Calculated properties

an O vacancy in amorphous In-Zn oxide (In:Zn = 1:3), 153-atom sample no. 4; HSE06 (relaxed in HSE06) + transition-state theory with r2SCAN prefactors (remark: a learned potential made the glass; not checked against measurements); activation energy of the defect diffusion coefficient, charge +2, 100–400 °C: 1.10 eV; log10 of the pre-exponential factor of the diffusion coefficient in cm²/s, q = +2, from 100 to 400 °C: -3.0
an O vacancy in amorphous InGaZnO4 (cooled at 270 K/ps), 168-atom sample no. 8; r2SCAN + transition-state theory (remark: a learned potential made the glass; not checked against measurements; corrected for the glass's own relaxation); activation energy of the defect diffusion coefficient, charge +2, 100–400 °C: 1.24 eV; log10 of the pre-exponential factor of the diffusion coefficient in cm²/s, q = +2, from 100 to 400 °C: -2.0